* cubic LiSn$_{3}$ (space group F$\bar{4}$3m, no. 216), compare: mixture: RPBE against the same mixture RPBE reaction energy for formation from the competing phases 53 meV/atom